{"compound": "ordered Mg₀.₁₂₅Zn₀.₈₇₅Se", "space_group": "F4̄3m, #216", "system": "Cr_{Zn} center, atomically ordered alloy, substitution at the 4b Wyckoff site, 4 neighbouring Se atoms, average site–Se distance 2.47 Å", "method": "r2SCAN", "nearest-neighbour distance d_NN of Cr (neighbour: Se), charge +2 [angstrom]": 2.40, "displacement of Cr from the lattice site in charge state +2 [angstrom]": 0.04, "nearest-neighbour distance d_NN of Cr (neighbour: Se), charge +1 [angstrom]": 2.46, "displacement of Cr from the lattice site in charge state +1 [angstrom]": 0.04, "nearest-neighbour distance d_NN of Cr (neighbour: Se), charge 0 [angstrom]": 2.51, "displacement of Cr from the lattice site in charge state 0 [angstrom]": 0.01}